{"formula": "tantalum molybdenum nitride (TaMoN2)", "sg": "P-6", "xc": "PBEsol", "formation enthalpy [eV per atom]": -0.92}
{"formula": "ScAlN2", "sg": "C2/m", "xc": "PBEsol", "formation enthalpy [eV per atom]": -1.60}
{"formula": "ordered AgSbSe1.75S0.25", "sg": "R3m", "xc": "PW91", "remark": "doubtful: it includes the strain energy of another functional's geometry", "formation enthalpy [eV per atom]": -0.17}
{"formula": "ordered ZnS0.5Se0.5", "sg": "R3m", "xc": "rev-vdW-DF2", "remark": "doubtful: it includes the strain energy of another functional's geometry", "formation enthalpy [eV per atom]": -0.78}
{"formula": "greenockite (cadmium sulfide)", "xc": "r2SCAN+rVV10", "formation enthalpy [eV per atom]": -0.84, "observed": "formation enthalpy = -161.9 kJ/mol, or -0.839 eV/atom (single crystal, 298 K)"}
{"formula": "SnHgCO", "sg": "R3m", "xc": "SevenNet-0 (machine-learned potential)", "formation enthalpy [eV per atom]": 0.19}
{"formula": "BaSO3 (barium sulfite)", "sg": "Pnma", "xc": "PBEsol", "formation enthalpy [eV per atom]": -2.27, "observed": "BaSO3 (P21/m): formation enthalpy = -281.9 kcal/mol (298 K)"}
{"formula": "titanium palladium silicide (TiPdSi2)", "sg": "Pmc21", "xc": "r²SCAN", "formation enthalpy [eV per atom]": -0.48}
{"formula": "Au-Cu-Sn compound AuCuSn2", "sg": "P3m1", "xc": "PBEsol", "formation enthalpy [eV per atom]": -0.15}
{"formula": "ordered Zr0.5Ti0.5Si", "sg": "Pmn21", "xc": "PW91", "remark": "doubtful: it includes the strain energy of another functional's geometry", "formation enthalpy [eV per atom]": -0.82}
{"formula": "ordered Sn0.25Si0.75", "sg": "Pmma", "xc": "PBEsol", "formation enthalpy [eV per atom]": 0.09}
{"formula": "Al3Sb2P", "sg": "Cmc21", "xc": "PBE", "remark": "doubtful: it includes the strain energy of another functional's geometry", "formation enthalpy [eV per atom]": -0.29}